First-principles data

Formula	Space group	System	Method	Remark	Result
SbVS4	P3m1	-	PBE+D3(BJ)	-	volume per atom 20 A^3/atom
ordered Si0.5Ge0.5	P-6m2	-	MACE-MPA-0 (machine-learned potential)	-	volume per atom 22 A^3/atom
ordered W0.5Mo0.5SSe	P-6m2	+1.5% biaxial strain in the (0001) plane	PBE+D3(BJ)	-	energy difference ΔE with respect to the unstrained lattice 6.282 meV/atom; half-trace of the in-plane stress tensor (compression negative) 3.672 GPa
FePd2Pt	Fmmm	spins alternating (010) planes	BLYP	-	magnetization M 0.0 μB/atom
ordered In0.5Ga0.5As	R-3m	on the lattice of InGaSb2	DFT-r2SCAN	doubtful	mean carrier speed at the Fermi energy 6.470 10⁵ m/s
Mn3Fe3GaGe	P4mm	+0.75% biaxial strain in the (001) plane	DFT-r2SCAN	-	magnetization M 2.0 μB/atom
spinel CdAl2O4	Fd-3m	-	PBEsol+D3(BJ)	doubtful	directional harmonic mean hole mass ⟨1/mh*⟩⁻¹ 0.714 m0
MnCdGa4	I4/mcm	-	DFT-PBE	-	highest spin magnetic moment among all atomic sites 2.780 μB